PdTa₂S₄Se₂ (space group Cm), two-dimensional crystal, 1 ML by PBE+D3(BJ) => mean density of states in a window of roughly ±0.2 eV centred on EF 0.151 states/eV per atom
NiTeSe (space group P3m1) by LDA => heat of formation -0.22 eV atom⁻¹